Formula, System, Method, Remark, Ti Bader charge [e], Total net charge on the ligands (Bader) [e], Outward atomic displacement of Ti [Å], Minimum bond length of the Ti atom to the surface [Å], Number of bonds anchoring the titanium atom to the surface that remain
clean rutile TiO₂(110) surface, "top Ti atom (originally bonded to 5 O) carrying 1 acnac (the surface has 1 H on its O atoms; acnac = 4-iminopent-2-en-2-olate), 1.15 nm² surface cell", r2SCAN+rVV10, a state may be metastable; sensitive to the slab's thickness, 2.38, -0.48, 0.25, 1.92, 5